DFT results

crystal, case, functional, result
pseudomorphic Os on Cu(100), -, r2SCAN+rVV10, εxx = εyy relative to fcc (100) at equal atomic volume (positive = tension) -6.7 %
an isolated pair of neutral He and Ca atoms, "lowest electronic state found, spin-unrestricted", scalar-relativistic r2SCAN, net number of unpaired spins at a separation of 1.2 Å 0.00; net number of unpaired spins at a separation of 1.3 Å 0.00; net number of unpaired spins at a separation of 1.4 Å 0.00; net number of unpaired spins at a separation of 1.5 Å 0.00; net number of unpaired spins at a separation of 1.6 Å 0.00; net number of unpaired spins at a separation of 1.8 Å 0.00